r2SCAN predicts that VSiC2 [Pmn2_1] (at the lattice parameters of WSiC2) has a mean nearest-neighbour (NN) spacing of 1.925 angstrom and a mean distance between the vanadium site and the 4 closest atoms of 2.010 angstrom.
r2SCAN predicts that GaZn2Au6Hf3 [Immm] (at the lattice parameters of Hf3Rh6Zn2Ga) has a mean nearest-neighbour (NN) spacing of 2.686 angstrom and a mean distance between the gold site and the 8 closest atoms of 2.700 angstrom.